{"compound": "F-precovered Mo(321) (10.8 F per nm²) with adsorbed MoF₆", "system": "cell cross-section 1.11 nm^2", "method": "rev-vdW-DF2", "remark": "this method missed its lab check on clean surfaces; it may split as it lands", "surface binding energy of the adsorbate, Eb (negative if bound) [eV]": -0.78}
{"compound": "atomic F adsorbed on Ir(111) precovered with 3.9 N per nm²", "system": "1.03 nm² cell", "method": "RPBE//rev-vdW-DF2", "remark": "the same calculation in rev-vdW-DF2 missed its lab check on clean surfaces", "surface binding energy of the adsorbate, Eb (negative if bound) [eV]": -3.11, "ΔΔE_ads vs. clean surface (positive = weaker binding) [eV]": 0.07}
{"compound": "InMe3 adsorbed on bare amorphous HfO2", "system": "coverage 0.84 per nm², intact", "method": "r2SCAN+rVV10", "remark": "not checked against measurements; one small patch, and a learned potential made the glass; at best metastable, as a reacted form is lower in r2SCAN+rVV10", "adsorption energy, negative when adsorption is favourable [eV]": -1.87}
{"compound": "Al(CH3CH(CH2)CH3)3 adsorbed on Al-terminated RuAl(100) precovered with 1.9 tmm per nm²", "system": "1.61 nm² cell, tmm: trimethylenemethane", "method": "r2SCAN+rVV10//rev-vdW-DF2", "remark": "the same calculation in rev-vdW-DF2 missed its lab check on clean surfaces", "surface binding energy of the adsorbate, Eb (negative if bound) [eV]": -0.96}
{"compound": "Al(CH₃)₃ adsorbed on Rh(211) with a precoverage of 7.5 CH₃ nm⁻²", "system": "cell cross-section 1.07 nm^2", "method": "rev-vdW-DF2", "remark": "this method missed its lab check on clean surfaces; an adsorbed state may be short-lived; it may split as it lands", "surface binding energy of the adsorbate, Eb (negative if bound) [eV]": -0.47}
{"compound": "(CH₃)₃CNH₂ on the cymene-covered Ru(0001) surface (0.6 cymene nm⁻²)", "system": "1.59 nm² cell, cymene: p-cymene", "method": "RPBE//rev-vdW-DF2", "remark": "the same calculation in rev-vdW-DF2 missed its lab check on clean surfaces", "surface binding energy of the adsorbate, Eb (negative if bound) [eV]": -0.09}
{"compound": "AlH₂(CH₂CHCH₂) on Al-terminated Ni₂Al₃(101̄1)", "method": "optB88-vdW//rev-vdW-DF2", "remark": "the same calculation in rev-vdW-DF2 missed its lab check", "surface binding energy of the adsorbate, Eb (negative if bound) [eV]": -2.65, "formation energy (reference species: Al(s), CH₄(g), H₂(g)) [eV]": 1.27}